Calculated properties

Crystal, Symmetry, System, Theory, Remark, Result, measured
CaHoPd2, Fm-3m, "+3% biaxial strain in the (001) plane, other dimensions held", PBEsol, not the ground state, net magnetic moment 0.90 μB/atom, -
MoS4W, P-6m2, +1% biaxial strain in the (0001) plane, optB88-vdW, -, lowest optical phonon at the zone centre (negative if imaginary) 28.41 cm⁻¹, -
N5V4Zr, Immm, +1.2% uniaxial strain along [100], MACE-MPA-0 (machine-learned potential), -, "energy relative to the unstrained cell 0.943 meV/atom; uniaxial stress, positive in tension 2.648 GPa", -
MoN2Nb, P-3m1, -, PET-OMat-S (machine-learned potential), -, bulk modulus 320 GPa, -
C7NbSi6, R3m, +2% biaxial strain in the (0001) plane, CHGNet 0.3.0 (machine-learned potential), -, "energy relative to the unstrained cell 8.051 meV/atom; mean in-plane stress, positive in tension 5.905 GPa", -
Cr2HfN4Zr, P2/m, on the lattice of Cr2HfTiN4, PBE, -, calculated band gap 0.00 eV, -
As2In7N2P3, Cm, -, LDA, -, calculated band gap 0.00 eV, -
SnGeBi2Sb2Se8, P2, -, PBE, -, formation energy -0.24 eV/atom, -
Cs4Fe2S5, Cm, -, PET-OMat-S (machine-learned potential), not the ground state, formation energy -0.77 eV/atom, -
CrMnO7V2, C2, -, PW91, -, net magnetic moment 0.82 μB/atom, -
Mg6Se5Te, R3, -, LDA, -, density 3.493 g/cm³; mean distance to the nearest neighbour 2.563 Å; lattice constant a 7.333 Å; lattice constant c 20.47 Å; mean distance from the Mg site to its 4 nearest neighbours 2.584 Å, -
KNaPt4Se3S3, Cm, +0.8% biaxial strain in the (001) plane, PBE, -, calculated band gap 0.95 eV, -
hcp nickel, -, -, revPBE, doubtful, mean Fermi velocity 1.915 10⁵ m/s, -
tin carbide, P63mc, -, RPBE, -, calculated smallest direct gap 0.706 eV, -
AlAsIn2Sb2, P3m1, -, SevenNet-0 (machine-learned potential), -, elastic constant C44 12.97 GPa; Poisson's ratio (Hill average) 0.354; Vickers hardness (empirical estimate) 2.068 GPa; longitudinal speed of sound in a polycrystal 3.500 km/s; transverse speed of sound in a polycrystal 1.663 km/s; elastic Debye temperature 175.2 K, -
cubic aluminum phosphide, -, +2.25% shear strain between [110] and [001], PBEsol, -, hole mass (harmonic mean over directions) 0.363 m_e; energy relative to the unstrained cell 1.918 meV/atom; shear stress 1.333 GPa, -
AgBiO2, P63/mmc, -, GLLB-SC, -, calculated band gap 2.43 eV, -
GeHf2O6Sn, -, "freestanding sheet, +0.5% biaxial strain in its plane", PBE0@PBE, -, calculated band gap 5.09 eV, -
aluminum antimonide, -, -, LDA, -, calculated band gap 1.12 eV, "band gap = 1.58 eV (zincblende, 300 K)"
Ge3O8Si, P2, -0.75% biaxial strain in the (100) plane, rigid-ion Morse (force field), -, "energy relative to the unstrained cell 1.814 meV/atom; mean in-plane stress, positive in tension -4.318 GPa", -
K2NiF4-type potassium tetrafluorocobaltate(II), -, -, PBEsol, -, density 3.348 g/cm³; mean distance to the nearest neighbour 2.177 Å; lattice constant a 4.049 Å; lattice constant c 12.90 Å; mean distance from the Co site to its 6 nearest neighbours 2.014 Å, "density = 3.22 g/cm³, a = 4.074, c = 13.08 Å (tetragonal)"
PtSi, P4/nmm, -, r2SCAN, -, elastic Debye temperature 356.5 K, -
AuCuSn2, P-3m1, -1.5% uniaxial strain along [0001], LDA (VWN), -, density of states within about 0.2 eV of the Fermi level 0.320 states/eV per atom; mean Fermi velocity 11.34 10⁵ m/s, -
Sr3Hf3In2C2, P-4m2, -, PBEsol, -, formation energy -0.01 eV/atom, -
face-centered cubic cobalt, -, -, r2SCAN, -, lattice constant a 3.515 Å; density 9.010 g/cm³; mean distance to the nearest neighbour 2.486 Å, "a = 3.55 Å (β, fcc), density = 8.7 g/cm³ (α, fcc, high-temperature phase)"
O4PaY, I41/amd, "+4.5% biaxial strain in the (001) plane, other dimensions held", PBEsol, -, mean electron effective mass 2.52 m_e, -
AgCu2In, F-43m, -, r2SCAN, doubtful: it includes the strain energy of another functional's geometry, formation energy 0.08 eV/atom, -
HfO8Si2Zr, Imm2, -, BLYP, -, calculated smallest direct gap 3.026 eV, -
AlAsGa2P2, P3m1, -, HSE06@PBE, -, calculated smallest direct gap 2.312 eV, -
CoAg2Al, P3m1, "+1.5% uniaxial strain along [11-20], other dimensions held", PBEsol, -, mean distance to the nearest neighbour 2.570 Å; shortest distance from Al to its first shell of neighbours 2.410 Å; longest distance from Al to its first shell of neighbours 2.412 Å, -
Li8PbO6, R-3, +1.6% uniaxial strain along [0001], PBE, -, mean electron effective mass 0.67 m_e, -
NaSn3, Pm-3m, -, AM05, doubtful, density of states within about 0.2 eV of the Fermi level 0.422 states/eV per atom; mean Fermi velocity 7.172 10⁵ m/s, -